{"formula": "FeB-type hafnium monosilicide", "xc": "N12-SX", "density of states within about 0.2 eV of the Fermi level [states/eV per atom]": 0.132}
{"formula": "LaPd2Si", "sg": "R-3m", "case": "on the lattice of LaPd2Ga", "xc": "HISS", "density of states within about 0.2 eV of the Fermi level [states/eV per atom]": 0.512, "mean Fermi velocity [10⁵ m/s]": 5.794}
{"formula": "HfAgGa", "sg": "P-6m2", "case": "on the lattice of HfAgSi", "xc": "LDA", "density of states within about 0.2 eV of the Fermi level [states/eV per atom]": 0.501, "mean Fermi velocity [10⁵ m/s]": 5.043}
{"formula": "ordered Sn0.5Ge0.25Si0.25", "sg": "Pmm2", "xc": "WC", "density of states within about 0.2 eV of the Fermi level [states/eV per atom]": 0.072}
{"formula": "PbGeSi3", "sg": "R3m", "xc": "AM05", "density of states within about 0.2 eV of the Fermi level [states/eV per atom]": 0.136}
{"formula": "Zr2MoPd", "sg": "P4/mmm", "xc": "revTPSS", "density of states within about 0.2 eV of the Fermi level [states/eV per atom]": 0.655, "mean Fermi velocity [10⁵ m/s]": 3.697}
{"formula": "NiAlGe", "sg": "F-43m", "case": "at 4 GPa", "xc": "PBEsol", "density of states within about 0.2 eV of the Fermi level [states/eV per atom]": 0.331, "mean Fermi velocity [10⁵ m/s]": 9.137}
{"formula": "Pt", "sg": "I4/mmm", "xc": "TPSS", "density of states within about 0.2 eV of the Fermi level [states/eV per atom]": 1.145, "mean Fermi velocity [10⁵ m/s]": 6.414}